Relaxed structures from a DFT study of Sn at the Σ3 (112)[1-10] symmetric tilt grain boundary in fcc Ir

They can include metastable forms and reference structures, such as a clean host or a free molecule. Learned potentials proposed many of the starting structures, and made any amorphous part.

A slab (127 Ir and 1 Sn atoms), relaxed in r2SCAN with the first 16 atoms held:
128
Lattice="5.4376 6.6597 0 -5.4376 6.6597 0 0 0 37.24" pbc="T T F"
Ir -2.042 2.775 17.245
Ir 0.677 2.776 17.245
Ir -2.042 9.435 17.245
Ir 0.677 9.435 17.245
Ir -3.402 4.942 18.081
Ir -0.683 4.942 18.081
Ir 2.036 4.942 18.081
Ir -0.683 11.602 18.081
Ir -0.683 1.612 19.157
Ir -3.402 8.273 19.157
Ir -0.683 8.272 19.157
Ir 2.036 8.272 19.157
Ir -4.761 6.105 19.993
Ir -2.042 6.105 19.993
Ir 0.677 6.106 19.993
Ir 3.396 6.105 19.993
Ir -2.045 5.102 6.494
Ir 0.674 5.102 6.494
Ir 3.393 5.102 6.494
Ir 0.674 11.762 6.494
Ir -3.404 7.232 7.21
Ir -0.685 7.232 7.21
Ir 2.033 7.232 7.21
Ir 4.752 7.232 7.21
Ir -2.045 2.772 7.836
Ir 0.674 2.772 7.836
Ir -2.045 9.431 7.836
Ir 0.674 9.431 7.836
Ir -3.405 4.988 8.716
Ir -0.686 4.988 8.716
Ir 2.032 4.988 8.716
Ir -0.686 11.648 8.716
Ir -4.764 7.245 9.528
Ir -2.045 7.245 9.528
Ir 0.674 7.245 9.528
Ir 3.392 7.245 9.528
Ir -0.685 2.79 10.232
Ir 2.033 2.79 10.232
Ir -0.685 9.45 10.232
Ir 2.034 9.45 10.232
Ir -2.044 4.995 11.041
Ir 0.675 4.995 11.042
Ir 3.394 4.995 11.041
Ir 0.675 11.655 11.042
Ir -3.403 7.214 11.854
Ir -0.685 7.214 11.854
Ir 2.034 7.214 11.854
Ir 4.753 7.214 11.854
Ir -2.043 2.79 12.585
Ir 0.676 2.79 12.585
Ir 0.676 9.45 12.585
Ir -2.043 9.45 12.584
Ir -3.404 5.009 13.409
Ir -0.685 5.009 13.409
Ir 2.034 5.009 13.409
Ir -0.685 11.668 13.409
Ir -4.761 7.217 14.217
Ir -2.042 7.217 14.217
Ir 0.676 7.216 14.216
Ir 3.395 7.217 14.217
Ir -0.683 2.773 14.917
Ir 2.035 2.773 14.917
Ir -0.683 9.433 14.917
Ir 2.035 9.433 14.917
Ir -2.042 5.004 15.782
Ir 0.677 5.004 15.782
Ir 3.396 5.004 15.782
Ir 0.677 11.663 15.782
Ir -3.402 7.197 16.61
Ir -0.683 7.197 16.61
Ir 2.036 7.197 16.609
Ir 4.755 7.197 16.609
Ir -0.682 3.867 20.63
Ir 2.037 3.867 20.629
Ir -0.684 10.527 20.629
Ir 2.036 10.527 20.63
Ir 0.676 1.672 21.457
Ir -2.042 8.332 21.457
Ir 0.679 8.332 21.456
Ir 3.396 8.332 21.464
Ir -3.401 6.101 22.32
Ir -0.684 6.101 22.321
Ir 2.037 6.102 22.319
Ir 4.752 6.102 22.319
Ir -2.042 3.884 23.021
Ir 0.676 3.886 23.019
Ir -2.043 10.541 23.018
Ir 0.677 10.546 23.019
Ir -0.678 1.673 23.838
Ir -3.399 8.336 23.832
Ir -0.689 8.336 23.832
Ir 2.028 8.333 23.839
Ir -4.762 6.113 24.65
Ir -2.043 6.119 24.656
Ir 0.677 6.112 24.651
Ir 3.395 6.115 24.657
Ir -0.681 3.883 25.382
Ir 2.036 3.879 25.384
Ir -0.686 10.54 25.384
Ir 2.031 10.543 25.382
Ir 0.667 1.66 26.181
Ir -2.044 8.329 26.205
Ir 0.682 8.32 26.181
Ir 3.394 8.329 26.203
Ir -3.403 6.12 27.002
Ir -0.687 6.12 27.002
Ir 2.034 6.119 27.002
Ir 4.754 6.12 27.003
Ir -2.045 3.9 27.702
Ir 0.677 3.906 27.707
Ir -2.045 10.561 27.736
Ir 0.669 10.566 27.707
Ir -0.669 1.661 28.519
Ir -3.395 8.31 28.54
Ir -0.694 8.309 28.539
Ir 2.015 8.322 28.518
Ir -4.754 6.11 29.392
Ir -2.045 6.074 29.356
Ir 0.665 6.109 29.391
Ir 3.392 6.099 29.408
Ir -0.664 3.907 30.019
Ir 2.026 3.936 30.017
Ir -0.679 10.595 30.017
Ir 2.013 10.566 30.02
Ir 3.392 8.446 30.74
Ir 0.601 1.768 30.771
Ir 0.745 8.428 30.77
Sn -2.047 8.29 31.124

A slab (128 Ir and 1 Sn atoms), relaxed in r2SCAN with the first 16 atoms held:
129
Lattice="5.4376 6.6597 0 -5.4376 6.6597 0 0 0 37.24" pbc="T T F"
Ir -2.042 2.775 17.245
Ir 0.677 2.776 17.245
Ir -2.042 9.435 17.245
Ir 0.677 9.435 17.245
Ir -3.402 4.942 18.081
Ir -0.683 4.942 18.081
Ir 2.036 4.942 18.081
Ir -0.683 11.602 18.081
Ir -0.683 1.612 19.157
Ir -3.402 8.273 19.157
Ir -0.683 8.272 19.157
Ir 2.036 8.272 19.157
Ir -4.761 6.105 19.993
Ir -2.042 6.105 19.993
Ir 0.677 6.106 19.993
Ir 3.396 6.105 19.993
Ir -2.045 5.099 6.495
Ir 0.674 5.099 6.495
Ir 3.393 5.099 6.495
Ir 0.674 11.759 6.495
Ir -3.404 7.229 7.211
Ir -0.685 7.23 7.211
Ir 2.033 7.229 7.211
Ir 4.752 7.229 7.211
Ir -2.045 2.769 7.837
Ir 0.674 2.769 7.837
Ir -2.045 9.429 7.837
Ir 0.674 9.429 7.837
Ir -3.405 4.985 8.716
Ir -0.686 4.985 8.716
Ir 2.032 4.985 8.716
Ir -0.686 11.645 8.716
Ir -4.764 7.243 9.529
Ir -2.045 7.243 9.529
Ir 0.674 7.243 9.529
Ir 3.392 7.243 9.529
Ir -0.685 2.787 10.232
Ir 2.034 2.788 10.232
Ir -0.685 9.447 10.232
Ir 2.033 9.447 10.232
Ir -2.044 4.993 11.042
Ir 0.675 4.993 11.042
Ir 3.394 4.993 11.042
Ir 0.675 11.652 11.042
Ir -3.403 7.212 11.854
Ir -0.684 7.212 11.854
Ir 2.034 7.212 11.854
Ir 4.753 7.212 11.854
Ir -2.043 2.788 12.585
Ir 0.676 2.788 12.585
Ir -2.043 9.448 12.585
Ir 0.676 9.448 12.585
Ir -3.404 5.007 13.41
Ir -0.685 5.007 13.409
Ir 2.034 5.007 13.41
Ir -0.685 11.667 13.409
Ir -4.761 7.215 14.217
Ir -2.043 7.215 14.217
Ir 0.676 7.215 14.216
Ir 3.395 7.215 14.216
Ir -0.683 2.772 14.918
Ir 2.035 2.772 14.918
Ir -0.683 9.431 14.918
Ir 2.035 9.431 14.918
Ir -2.042 5.003 15.782
Ir 0.677 5.003 15.782
Ir 3.396 5.003 15.782
Ir 0.677 11.663 15.782
Ir -3.402 7.197 16.609
Ir -0.683 7.196 16.609
Ir 2.036 7.197 16.609
Ir 4.755 7.197 16.61
Ir -0.683 3.867 20.632
Ir 2.036 3.868 20.632
Ir -0.683 10.527 20.635
Ir 2.035 10.528 20.632
Ir 0.676 1.674 21.457
Ir -2.042 8.333 21.457
Ir 0.676 8.333 21.458
Ir 3.396 8.334 21.457
Ir -3.403 6.101 22.318
Ir -0.684 6.099 22.32
Ir 2.035 6.101 22.318
Ir 4.754 6.101 22.319
Ir -2.042 3.886 23.028
Ir 0.674 3.886 23.028
Ir -2.045 10.544 23.027
Ir 0.677 10.544 23.027
Ir -0.686 1.679 23.829
Ir -3.404 8.335 23.83
Ir -0.686 8.337 23.83
Ir 2.032 8.335 23.83
Ir -4.767 6.115 24.645
Ir 3.398 6.115 24.645
Ir -2.045 6.117 24.652
Ir 0.676 6.117 24.652
Ir -0.686 3.883 25.399
Ir 2.03 3.879 25.39
Ir -0.686 10.541 25.394
Ir 2.035 10.539 25.39
Ir 0.671 1.662 26.195
Ir -2.047 8.321 26.195
Ir 0.675 8.322 26.195
Ir 3.394 8.322 26.195
Ir -3.419 6.116 26.982
Ir -0.687 6.116 27.005
Ir 2.046 6.116 26.982
Ir 4.751 6.112 27
Ir -2.042 3.916 27.737
Ir 0.666 3.917 27.737
Ir -2.051 10.569 27.721
Ir 0.675 10.569 27.721
Ir -0.688 1.659 28.526
Ir -3.406 8.313 28.531
Ir -0.688 8.318 28.518
Ir 2.03 8.314 28.53
Ir -4.772 6.095 29.395
Ir -2.077 6.102 29.366
Ir 0.704 6.102 29.366
Ir 3.397 6.095 29.395
Ir 2.046 3.894 30.04
Ir -0.687 10.543 30.042
Ir 2.018 10.553 30.042
Ir -0.686 3.904 30.121
Ir 0.673 1.756 30.75
Ir -2.059 8.403 30.767
Ir 0.684 8.403 30.767
Ir 3.391 8.417 30.75
Sn -0.688 6.195 31.78
